Calculated properties

perovskite polymorph of BaSnO₃, (001) film, -3% epitaxial strain, I4/mcm structure, pseudocubic cell with a ≤ b by DFT-LDA (remark: the same calculation in r2SCAN+rVV10 missed its lab check; r2SCAN+rVV10 missed a lab check of how strain shifts anatase's soft mode) → soft-mode frequency along a 147 cm-1, soft-mode frequency along b 147 cm-1, soft-mode frequency along c 218 cm-1, soft-mode share of the ionic permittivity along a 0.20, soft-mode share of the ionic permittivity along b 0.20, soft-mode share of the ionic permittivity along c 0.90
OSG network (SiCOH) of composition Si₃₂C₁₆O₄₈H₃₂ whose bridging units are 25% CH₂, one N2 molecule, at the bottleneck of one simulation cell, in a ring of 12 Si, 3 C and 9 O atoms, centered 1.72 Å from the nearest atom of the unperturbed glass, shortest contact N–H 2.23 Å by r2SCAN on r2SCAN+rVV10 geometries (remark: not checked against measurements; the glass is a bond-switching model) → barrier to permeation (highest point of the easiest path through the glass, relative to the free gas) 0.44 eV, barrier to diffusion (highest point of the easiest path through the glass, relative to the lowest site) 0.52 eV
pristine (110) facet of InP, reaction SiH4(g) → SiH3* + H* (dissociative adsorption; SiH3 goes to the P atom and H to the In atom) at two bonded surface atoms (bare In and bare P), cell area 1.47 nm² by transition-state theory on rev-vdW-DF2//r2SCAN+rVV10 (remark: r2SCAN+rVV10 missed its lab check on barriers) → log10 of the rate of crossing the barrier in s⁻¹ (from the gas at 1 Torr, per free site, 400 °C) -3.6, log10 of the rate of crossing the barrier in s⁻¹ (from the gas at 1 Torr, per free site, 550 °C) -2.3, log10 of the rate of crossing the barrier in s⁻¹ (from the gas at 1 Torr, per free site, 700 °C) -1.4, log10 of the rate constant of crossing the barrier in s⁻¹ (from the adsorbed state, 400 °C) 3.2, log10 of the rate constant of crossing the barrier in s⁻¹ (from the adsorbed state, 550 °C) 4.8, log10 of the rate constant of crossing the barrier in s⁻¹ (from the adsorbed state, 700 °C) 5.9
reaction AlH(Cp)* → Al(Cp)* + H* on Al/Sc-terminated Al3Sc(111) by r2SCAN+rVV10//rev-vdW-DF2 (remark: the same calculation in rev-vdW-DF2 missed its lab check) → activation barrier from the adsorbed reactant 0.26 eV
(0001) facet of a graphite crystal, one impact of a neutral 14 eV Ar atom, projectile launched 45° from the normal, aimed to miss one top-layer carbon atom by 1.26 Å and another by 0.43 Å, 0 K substrate, depths taken from the highest host atom, negative above it by r2SCAN molecular dynamics (remark: one trajectory, not a mean) → kinetic energy of the projectile (at 1.3 fs) 14.03 eV, kinetic energy of the projectile (at 9.2 fs) 13.92 eV, kinetic energy of the projectile (at 17.2 fs) 13.22 eV, kinetic energy of the projectile (at 25.6 fs) 10.90 eV, kinetic energy of the projectile (at 33.1 fs) 8.03 eV, kinetic energy of the projectile (at 35.2 fs) 7.42 eV
melt-quenched amorphous InGaZnO₄ (quench rate 270 K/ps), Ga atom (bonded to 4 O at 1.82 to 1.91 Å), defect-free, melt-quenched sample 8 by LAK on r2SCAN geometries (remark: such values missed their lab check; a learned potential made the glass) → quadrupole coupling C_Q of ⁷¹Ga -20.1 MHz
rock salt TiC, Nᵢ diffusion, path: the lowest for long-range travel by r2SCAN meta-GGA (remark: a rival form or path lies close; not checked against measurements) → lowest principal value of the saddle's elastic dipole less the ground state's orientation average (positive if it expands the crystal) -5.3 eV, middle principal value of the saddle's elastic dipole less the ground state's orientation average (positive if it expands the crystal) 4.6 eV, highest principal value of the saddle's elastic dipole less the ground state's orientation average (positive if it expands the crystal) 11.3 eV
the reaction CH3C(CH2)CH2* + O* → CH3C(CH)CH2* + OH* on Mo(321) by harmonic transition-state theory on r2SCAN+rVV10//rev-vdW-DF2 (remark: the same calculation in rev-vdW-DF2 missed its lab check on barriers) → log10 of the forward rate constant in s⁻¹ (200 °C, per site at unit coverages) -0.8, log10 of the forward rate constant in s⁻¹ (300 °C, per site at unit coverages) 1.5, log10 of the forward rate constant in s⁻¹ (400 °C, per site at unit coverages) 3.1, log10 of the backward rate constant in s⁻¹ (300 °C, per site at unit coverages) 5.7
gas-phase ion-pair formation e⁻ + Rh(Me-amd)(cod) → Rh(Me-amd)⁻ + cod⁺ + e⁻, Me-amd: N,N'-dimethylacetamidinato, cod: 1,5-cyclooctadiene by PBE0-D3(BJ)//ωB97X-D3(BJ) (remark: not checked against measurements; a ground state's spin is unsure) → thermochemical threshold energy at 0 K 11.72 eV
NH₂- and NH-covered beta-phase Si₃N₄(0001) (6.0 and 6.0 per nm², respectively), C atom (in C9H17N2Zr; bonded to 3 H and N; one of 4 alike) of the adsorbed product of the step N-H* + ZrCp(NMe2)3 → N-Zr(C5H5)(NMe2)2* + HNMe2, adsorbate coverage of 0.67 per nm² by r2SCAN+rVV10 (remark: the product may have lower forms) → shortest bond length C-H 1.09 Å, longest bond length C-H 1.10 Å, bond length C-N 1.45 Å, height above the adsorbate-free surface's top heavy atom 2.7 Å
dissociative ionization of gaseous WO(NH₂)₂ into W(NH₂)₂ + O⁺ + 2 e⁻ by electron impact by r2SCAN-D4//ωB97X-D3(BJ) (remark: not checked against measurements; a ground state's spin is unsure) → thermochemical threshold energy at 0 K 21.79 eV
monoclinic P21/c Hf₀.₅Zr₀.₅O₂ with 6.25% cation-site Sc doping and 1.56% of O sites vacant for charge compensation, epitaxially strained to the (001) plane of the polar phase at -1% biaxial strain, in its own lowest-energy orientation, single Hf₁₅Zr₁₅Sc₂O₆₃ SQS by HSE06 on r2SCAN+rVV10 geometries (remark: not checked against measurements) → energy relative to the polar Pca21 film -51.5 meV per formula unit